* MnHgTe2 (space group R-3m): DFT-HSE06 theoretical band gap 0.00 eV
* Sr2AlIn (space group Cm): v2-sregTM density of states within about 0.4 eV of the Fermi level 0.697 states/eV per atom
* Rb2CuAuI4Br2 (space group Fmmm): DFT-HSE06 energy of formation -0.89 eV/atom
* Pr2O2Te (space group I4/mmm), (101) surface plane, film thickness 7.6 Å: PBEsol+SOC density of states within about 0.2 eV of the Fermi level 2.418 states/eV per atom, largest spin moment on one atom 1.859 μB, largest orbital moment on one atom, in size 1.561 μB
* La5In3 (space group C2/c), neutral La on the In site (next to 2 In and 8 La), La-rich environment, 32 atoms per supercell: r2SCAN+SOC (remark: doubtful: it includes the strain energy of another functional's geometry) defect formation energy -0.10 eV
* CsZnBr3 (space group C2/m), (001) surface, 11.6 Å film: DFT-PBEsol ionization energy 6.26 eV
* ordered Zn0.5Cd1.5As2O7 (space group P1): DFT-r2SCAN mean electron mass 0.30 m_e
* Ir6NiGa5, thin (001)-oriented layer, roughly 13 Å in thickness, corresponding to a {110} face of the cubic parent: DFT-PBEsol lattice constant a 4.233 Å, lattice constant b 6.000 Å, mean distance to the nearest neighbour 2.538 Å, height between the outermost atoms 11.20 Å